Simulation summary

The 197Au Mössbauer spectrum of Rh6AuIn5 (space group Cmmm) was studied in r2SCAN meta-GGA, where its Mössbauer quadrupole splitting of gold equals -0.10 mm/s.